DFT results

When the (010) facet of HfZrNbN3 (hafnium zirconium niobium nitride) in Imm2, #44 (6.7 Å thin film) is calculated with PBEsol, the mean distance to the nearest neighbour is 2.160 Å, the distance between the film's outermost nuclei is 4.699 Å and the shortest distance between two atoms is 2.018 Å.
We ran LDA on ferroelectric lithium niobate(11-20) in R3c, #161 (7.6 Å thin film) and found that its mean distance to the nearest neighbour is 1.871 Å, its distance between the film's outermost nuclei is 7.729 Å and its shortest distance between two atoms is 1.757 Å.
We ran PBE+D3(BJ) on a sheet of BiAsN2F2 in C2/c (2 layers) and found that its mean distance to the nearest neighbour is 1.832 Å, its height between the outermost atoms is 10.87 Å and its mean spacing of the layers is 6.152 Å.
When a two-dimensional crystal of Sn2Pt2S7Se in Cm, #8 (1-layer-thick film) is calculated with r²SCAN+D3(BJ), the mean distance to the nearest neighbour is 2.451 Å, the height between the outermost atoms is 2.975 Å, the lattice constant a is 3.615 Å and the lattice constant b is 12.44 Å.